Calculated properties

We ran CCSD(T)//ωB97X-D3(BJ) on gas-phase YCl3⁺ production via e⁻ + YCl3(AsH3) → YCl3⁺ + AsH3 + 2e⁻ (remark: not checked against measurements) and found that its thermodynamic threshold energy at 0 K is 11.45 eV.

We ran ωB97M-V//ωB97X-D3(BJ) on ion-pair dissociation of gaseous Ni(N2) into Ni⁻ and N2⁺ by electron impact (remark: not checked against measurements) and found that its thermodynamic threshold energy at 0 K is 15.12 eV.